SevenNet-l3i5 (machine-learned potential) predicts that the S_N defect (site 2 of 4) in α-silicon nitride (1-in-16 replacement) has a substitution energy of 4.09 eV.
DFT-PBE gives the F_O defect (next to 2 Ru and 1 W) in O4RuW in Cmmm (in-plane biaxial strain of -2%, (010)-oriented ({110} in the tetragonal setting), 1 of 16 sites doped) a substitution energy of 0.34 eV.
DFT (r2SCAN) predicts that the Co_Ni defect in Al3Cu2Ni in P2/m (1-in-4 replacement) (remark: doubtful: it includes the strain energy of another functional's geometry) has a substitution energy of 0.29 eV.
DFT-PBE gives the Al_Zn defect (6-fold site) in ordered ZnSn0.5Si0.5O3 in R3 (1-in-8 replacement) a substitution energy of -1.90 eV.
r2SCAN+SOC gives the Zr_W defect (next to 1 Ge and 9 Si) in GeSi5W3 in Fmm2 (1-in-9 replacement) (remark: doubtful: it includes the strain energy of another functional's geometry) a substitution energy of 0.05 eV.
DFT-PBE gives the P_O defect (2-fold site) in BiNbO8Si2 in I-4m2 (1-in-24 replacement) (remark: doubtful: it includes the strain energy of another functional's geometry) a substitution energy of 6.11 eV.
r2SCAN+rVV10 gives the Ta_Mo defect (next to 6 S) in CrMo3S4Se4 in P3m1 (1-in-9 replacement) (remark: doubtful) a substitution energy of -1.30 eV.
DFT-PBEsol predicts that the B_C defect in C3Hf4N in Pm-3m (1-in-12 replacement) (remark: doubtful: it includes the strain energy of another functional's geometry) has a substitution energy of 0.93 eV.